According to r2SCAN+U, ZnNi2WO6 in R3 has a Bader partial charge averaged over Zn sites of 1.39 e, a Bader partial charge averaged over Ni sites of 1.35 e, a Bader partial charge averaged over W sites of 3.18 e and a Bader partial charge averaged over O sites of -1.21 e.

According to r2SCAN+rVV10, AlTi4Te8 in F-43m has a Bader partial charge averaged over Al sites of 1.96 e, a Bader partial charge averaged over Ti sites of 1.45 e and a Bader partial charge averaged over Te sites of -0.97 e.

According to r2SCAN meta-GGA, CsLi(NH2)2 in P6222, #180 has a Bader partial charge averaged over Cs sites of 0.81 e, a Bader partial charge averaged over Li sites of 0.89 e, a Bader partial charge averaged over N sites of -1.38 e and a Bader partial charge averaged over H sites of 0.27 e.

According to r2SCAN+rVV10, LaMg3As3 in R-3, #148 has a Bader partial charge averaged over La sites of 1.70 e, a Bader partial charge averaged over Mg sites of 1.59 e and a Bader partial charge averaged over As sites of -2.16 e.

According to r2SCAN meta-GGA, Cr2MnGaN in Pmm2 has a Bader partial charge averaged over Cr sites of 0.80 e, a Bader partial charge averaged over Mn sites of 0.75 e, a Bader partial charge averaged over Ga sites of -0.65 e and a Bader partial charge averaged over N sites of -1.70 e.

According to r2SCAN meta-GGA, KSb2O4(PO4) in C2/c has a Bader partial charge averaged over K sites of 0.91 e, a Bader partial charge averaged over Sb sites of 3.14 e, a Bader partial charge averaged over P sites of 3.90 e and a Bader partial charge averaged over O sites of -1.39 e.

According to r2SCAN+rVV10, Ca2AgPaS5 in Cmc21, #36 has a Bader partial charge averaged over Ag sites of 0.31 e, a Bader partial charge averaged over Ca sites of 1.53 e, a Bader partial charge averaged over Pa sites of 2.33 e and a Bader partial charge averaged over S sites of -1.14 e.

According to r2SCAN meta-GGA, La3AgN3 in P4/mmm has a Bader partial charge averaged over Ag sites of -0.18 e, a Bader partial charge averaged over La sites of 1.74 e and a Bader partial charge averaged over N sites of -1.68 e.

At the r2SCAN meta-GGA level, Ba6RhPt in R-3, #148 shows a Bader partial charge averaged over Ba sites of 0.72 e, a Bader partial charge averaged over Rh sites of -2.20 e and a Bader partial charge averaged over Pt sites of -2.09 e.

At the r2SCAN meta-GGA level, Sc4CON2 in I4/mmm shows a Bader partial charge averaged over Sc sites of 1.84 e, a Bader partial charge averaged over C sites of -2.11 e, a Bader partial charge averaged over O sites of -1.48 e and a Bader partial charge averaged over N sites of -1.89 e.

At the r2SCAN meta-GGA level, cubic NaTaO3 in Pm-3m, #221 shows a Bader partial charge averaged over Na sites of 0.91 e, a Bader partial charge averaged over Ta sites of 3.06 e and a Bader partial charge averaged over O sites of -1.32 e.

According to r2SCAN meta-GGA, MnNiP2 in Pmn21, #31 has a Bader partial charge averaged over Mn sites of 0.76 e, a Bader partial charge averaged over Ni sites of 0.22 e and a Bader partial charge averaged over P sites of -0.49 e.

At the r2SCAN meta-GGA level, Ta4Nb5Pd in P4/mmm, #123 shows a Bader partial charge averaged over Ta sites of -0.07 e, a Bader partial charge averaged over Nb sites of 0.28 e and a Bader partial charge averaged over Pd sites of -1.16 e.

According to r2SCAN meta-GGA, TiPd6Au2 in Fmmm, #69 has a Bader partial charge averaged over Ti sites of 1.65 e, a Bader partial charge averaged over Pd sites of -0.16 e and a Bader partial charge averaged over Au sites of -0.35 e.

At the r2SCAN meta-GGA level, Sr2Pd4InGe3 in P-4m2, #115 shows a Bader partial charge averaged over Sr sites of 1.42 e, a Bader partial charge averaged over Pd sites of -0.74 e, a Bader partial charge averaged over In sites of 0.36 e and a Bader partial charge averaged over Ge sites of -0.09 e.

At the r2SCAN meta-GGA level, Cu4ZnSn in F-43m, #216 shows a Bader partial charge averaged over Cu sites of -0.16 e, a Bader partial charge averaged over Zn sites of 0.37 e and a Bader partial charge averaged over Sn sites of 0.29 e.

At the r2SCAN meta-GGA level, LaCo2PN in Cmcm shows a Bader partial charge averaged over La sites of 1.72 e, a Bader partial charge averaged over Co sites of 0.35 e, a Bader partial charge averaged over P sites of -0.89 e and a Bader partial charge averaged over N sites of -1.52 e.

According to r2SCAN meta-GGA, Ba3Ag2Ga4 in C2/m, #12 has a Bader partial charge averaged over Ba sites of 1.16 e, a Bader partial charge averaged over Ag sites of -0.68 e and a Bader partial charge averaged over Ga sites of -0.53 e.

According to r2SCAN+rVV10, C7H6Cl2OS in P212121, #19 has a Bader partial charge averaged over C sites of -0.03 e, a Bader partial charge averaged over H sites of 0.11 e, a Bader partial charge averaged over O sites of -1.34 e, a Bader partial charge averaged over S sites of 1.38 e and a Bader partial charge averaged over Cl sites of -0.25 e.

According to r2SCAN meta-GGA, Zr4GeAs in P4/mcc, #124 has a Bader partial charge averaged over Zr sites of 0.78 e, a Bader partial charge averaged over Ge sites of -1.61 e and a Bader partial charge averaged over As sites of -1.52 e.

According to r2SCAN meta-GGA, CaYCu2Si4 in Amm2, #38 has a Bader partial charge averaged over Ca sites of 1.37 e, a Bader partial charge averaged over Y sites of 1.68 e, a Bader partial charge averaged over Cu sites of -0.57 e and a Bader partial charge averaged over Si sites of -0.48 e.

According to r2SCAN meta-GGA, Hf6RhSb2 in P-62m, #189 has a Bader partial charge averaged over Hf sites of 1.03 e, a Bader partial charge averaged over Rh sites of -2.49 e and a Bader partial charge averaged over Sb sites of -1.84 e.

According to r2SCAN meta-GGA, Zr3MnNi8 in R3m, #160 has a Bader partial charge averaged over Zr sites of 1.51 e, a Bader partial charge averaged over Mn sites of 0.46 e and a Bader partial charge averaged over Ni sites of -0.62 e.

At the r2SCAN meta-GGA level, cubic ye'elimite (Ca4Al6O12(SO4)) in I-43m shows a Bader partial charge averaged over Ca sites of 1.66 e, a Bader partial charge averaged over Al sites of 2.57 e, a Bader partial charge averaged over S sites of 4.09 e and a Bader partial charge averaged over O sites of -1.63 e.

At the r2SCAN meta-GGA level, Y3PdO in Cmcm, #63 shows a Bader partial charge averaged over Y sites of 1.41 e, a Bader partial charge averaged over Pd sites of -2.47 e and a Bader partial charge averaged over O sites of -1.57 e.

At the r2SCAN meta-GGA level, Co4Zn9 in I-43m, #217 shows a Bader partial charge averaged over Co sites of -0.15 e and a Bader partial charge averaged over Zn sites of 0.07 e.

At the r2SCAN+rVV10 level, C16H28N6O16U2 in P-1 shows a Bader partial charge averaged over N sites of -0.58 e, a Bader partial charge averaged over H sites of 0.12 e, a Bader partial charge averaged over U sites of 3.04 e, a Bader partial charge averaged over C sites of 0.46 e and a Bader partial charge averaged over O sites of -0.83 e.

At the r2SCAN meta-GGA level, FeCoGaSi in F-43m, #216 shows a Bader partial charge averaged over Fe sites of -0.24 e, a Bader partial charge averaged over Co sites of -0.44 e, a Bader partial charge averaged over Ga sites of 0.46 e and a Bader partial charge averaged over Si sites of 0.21 e.

According to r2SCAN meta-GGA, Ba2Au in Pbca has a Bader partial charge averaged over Ba sites of 0.93 e and a Bader partial charge averaged over Au sites of -1.87 e.

According to r2SCAN meta-GGA, Cu2ZnO4 in I41/a, #88 has a Bader partial charge averaged over Cu sites of 1.35 e, a Bader partial charge averaged over Zn sites of 1.39 e and a Bader partial charge averaged over O sites of -1.02 e.

According to r2SCAN+rVV10, BaBAsS4 in Pnma, #62 has a Bader partial charge averaged over Ba sites of 1.54 e, a Bader partial charge averaged over B sites of 1.80 e, a Bader partial charge averaged over As sites of 0.89 e and a Bader partial charge averaged over S sites of -1.06 e.

At the r2SCAN meta-GGA level, Mg2Pd8Al in C2/m, #12 shows a Bader partial charge averaged over Mg sites of 1.59 e, a Bader partial charge averaged over Pd sites of -0.62 e and a Bader partial charge averaged over Al sites of 1.76 e.